* BaBS₃ in P2₁/c, #14: r2SCAN+rVV10 formation energy -1.25 eV per atom